Computed values

Compound	Space group	Case	Functional	Remark	Result
ordered In₀.₅Al₀.₅BP₂	P3m1	(0001) plane strained biaxially by -1.5%	hybrid DFT (HSE06)	doubtful	theoretical lowest direct bandgap 0.631 eV
carbon ditelluride (CTe₂)	Pnma	-	B3LYP	-	theoretical lowest direct bandgap 2.197 eV
UBi₂O₆	P3̄m1	-	DFT (r2SCAN)	-	theoretical lowest direct bandgap 2.019 eV
GaAl₅SbAs₅	Pmm2	+4.5% [100]/[010] shear strain	hybrid DFT (HSE06)	-	theoretical lowest direct bandgap 1.581 eV; mh* (harmonic average over directions) 0.265 m₀; energy relative to the unstrained structure 4.522 meV atom⁻¹; stress in shear 1.359 GPa
Tl₄HClBr₂	P2/m	cell parameters taken from Cs₄HClBr₂	DFT (r2SCAN)	-	theoretical lowest direct bandgap 2.215 eV
C₁₀H₆O₆	C2/c	pressure: 1.5 GPa	DD-PBE0	-	theoretical lowest direct bandgap 4.300 eV
Tl2Rb2TeSe	C2/c	-	r2SCANh	-	theoretical lowest direct bandgap 1.360 eV
LaBaO2Br	I4mm	-	RS-DDH	-	theoretical lowest direct bandgap 5.412 eV
antiperovskite Ca₃SnO	-	+1.5% axial strain in the [111] direction	SCAN	doubtful: the gap is so narrow that the bands may be crossed or inverted	theoretical lowest direct bandgap 0.119 eV
BiAgSeTe	R3̄m	-	BLYP	-	theoretical lowest direct bandgap 0.636 eV
RbB₃S₅	P1	-	DFT (r2SCAN)	-	theoretical lowest direct bandgap 2.932 eV
CaHfN₂	P4/nmm	-	AM05	-	theoretical lowest direct bandgap 1.669 eV